DFT results

r²SCAN run on NaKSe (P4/nmm, No. 129) finished: harmonic average of the effective mass of holes over crystal directions = 1.479 mₑ